DFT results

Formula; Space group; Method; Average DOS within approximately ±0.2 eV of the Fermi level [states/eV per atom]; DOS spin polarization near EF [%]; Highest spin magnetic moment among all atomic sites [Bohr magnetons]
ReMoSe4; P-6m2; LAK; 0.331; 98.83; 1.099